r2SCAN molecular dynamics predicts that a struck Hf lattice atom in hafnium(IV) oxide (HfO<sub>2</sub>) (baddeleyite-type monoclinic phase, a < b < c, β = 99°, 7 O neighbours, 192 atoms at 0 K, PKA launched ≈3° from a reversed bond vector (pointing away from that bonded atom), at 16° to the closest bond vector and 68° to the c axis, impact parameter 0.6 Å to the O atom 2.1 Å along the path) (remark: not checked against measurements) has an E<sub>stored</sub> (relaxed defects, E<sub>PKA</sub> = 61.6 eV) of 9.35 eV. LDA predicts that scandium-doped Hf<sub>0.5</sub>Zr<sub>0.5</sub>O<sub>2</sub>, antipolar orthorhombic phase (Pbca), 12.5% of cation sites doped, 3.12% of oxygen sites vacant as compensation (lattice-matched to the polar phase's (001) plane under +2% biaxial strain, own minimum-energy orientation, cation disorder from a single Hf<sub>14</sub>Zr<sub>14</sub>Sc<sub>4</sub>O<sub>62</sub> SQS) (remark: not checked against measurements) has a calculated band-gap energy (counting any defect levels) of 3.6 eV. PBE0-D3(BJ)/SMD//B3LYP-D4 with no outer waters gives the aqueous conversion of [Mo(C4H4O6)(H2O)3]⁺ (octahedral, quartet, ligand bound by 1 alcohol OH and 2 carboxyl O, protonated at alcohol O and coordinated alcohol O) to [Mo(C4H5O6)(OH)(H2O)4]⁺ (octahedral, quartet, ligand bound by 1 carboxyl O, protonated at alcohol O ×2 and carboxyl O) (balanced by liquid water; ligand, in any protonation state: L-tartrate) (remark: not checked against measurements) a standard Gibbs energy change at 25 °C of 28.5 kJ mol⁻¹. RPBE gives an As dangling bond (backed by one As, one Ga and one In) near the interface of Al2O3 on As-terminated In0.5Ga0.5As(001) (1.4 Å into the In0.5Ga0.5As from interface 2, the lower As-terminated (001) face of In0.5Ga0.5As against Al2O3, total charge 0, reaction: As-H + H′2 → As-H′ + HH′) (remark: one path at one site in one model; an end point may not be fully relaxed; the path dips below its start; not checked against measurements) an energy change of the reaction (products minus reactants) of 0.00 eV.